DFT results

r²SCAN predicts that the (11-20) face of NiTeS2 [R-3m, No. 166] (5.1 Å slab) has a N(E) within ~0.2 eV of E_F of 0.552 states/eV per atom. PBEsol gives the (0001) face of Pd2Sn3 [P63/mmc, No. 194] (6.5 Å slab) a N(E) within ~0.2 eV of E_F of 0.510 states/eV per atom. r²SCAN predicts that MgRuAs [P-62m, No. 189] has a N(E) within ~0.2 eV of E_F of 0.380 states/eV per atom. r²SCAN gives the (1 1 1) face of IrRh3 [Pm-3m, No. 221] (4.4 Å slab) a N(E) within ~0.2 eV of E_F of 1.529 states/eV per atom. PBEsol gives the (1 0 0) face of V7Pt [I4/mmm, No. 139] (8.4 Å slab) a N(E) within ~0.2 eV of E_F of 1.099 states/eV per atom. r²SCAN predicts that the (1 1 0) face of VCr2Mn [F-43m, No. 216] (6.0 Å slab) (remark: doubtful: the run may have ended in a false, metastable or unconverged electronic or spin state) has a N(E) within ~0.2 eV of E_F of 0.859 states/eV per atom, a spin polarization around the Fermi energy of 15.96 % and a maximum local spin moment of 3.724 Bohr magnetons. HISS+SOC gives LaPtAuSi2 [P4/nmm, No. 129] a N(E) within ~0.2 eV of E_F of 0.242 states/eV per atom. HSE06 gives the (1 1 0) face of Au6InSn3 [Cmc21, No. 36] (13.9 Å slab) a N(E) within ~0.2 eV of E_F of 0.296 states/eV per atom. vdW-DF3-opt2 gives the (11-20) face of Hf4AuZnC2 [P-6m2, No. 187] (8.1 Å slab) a N(E) within ~0.2 eV of E_F of 0.607 states/eV per atom. LDA gives a slab cut parallel to the (110) plane of Ca2Pd2In3 (ca. 8 Å thick, in the ordered crystal's own setting, outermost Ca sites occupied by Ba) (remark: doubtful) a N(E) within ~0.2 eV of E_F of 0.549 states/eV per atom. r²SCAN+D3(BJ) predicts that the (0 1 0) face of CaPd2Sn [Pmmn, No. 59] (10.2 Å slab) has a N(E) within ~0.2 eV of E_F of 0.420 states/eV per atom. HSE06 predicts that a (100) film of RhPt5 (about 10 Å thick, with Ni for the outermost Pt) has a N(E) within ~0.2 eV of E_F of 0.423 states/eV per atom, a spin polarization around the Fermi energy of -33.93 % and a maximum local spin moment of 1.391 Bohr magnetons. HSE06 predicts that a (10-10) film of Zr3RhCo2Ga3 (about 12 Å thick (on the ordered crystal's own axes), with Mn for the outermost Co) (remark: doubtful: the result may owe much to the strain of another method's geometry) has a N(E) within ~0.2 eV of E_F of 0.445 states/eV per atom, a spin polarization around the Fermi energy of -8.39 % and a maximum local spin moment of 3.176 Bohr magnetons. BEEF-vdW predicts that the (110) surface of Ni5As2 [Ibam] (10.3 Å film) has a N(E) within ~0.2 eV of E_F of 0.705 states/eV per atom. r²SCAN gives the (10-10) face of Zr3Rh2PdAl3 [P-62m, No. 189] (6.2 Å slab) a N(E) within ~0.2 eV of E_F of 0.915 states/eV per atom. PBEsol gives the (1 0 0) face of TiRhPtZn [I-4m2, No. 119] (4.0 Å slab) a N(E) within ~0.2 eV of E_F of 0.698 states/eV per atom.